DFT results

DFT-r2SCAN predicts that MgP2O6 in C2/c (at 600 K) has a lattice thermal conductivity along the a axis of 1.4 W/(m K), a b-direction phonon thermal conductivity k_ph of 1.6 W/(m K) and a c-axis phonon thermal conductivity k_ph of 1.4 W/(m K). HSE06 with spin–orbit coupling predicts that hole-type charge carriers in MgHgS2 in Cm has a Seebeck coefficient at 900 K and a carrier concentration of 1e+18 cm⁻³ of 724 uV/K, a Seebeck coefficient at 900 K and a carrier concentration of 1e+19 cm⁻³ of 526 uV/K, a Seebeck coefficient at 900 K and a carrier concentration of 1e+20 cm⁻³ of 332 uV/K and a Seebeck coefficient at 900 K and a carrier concentration of 1e+21 cm⁻³ of 162 uV/K.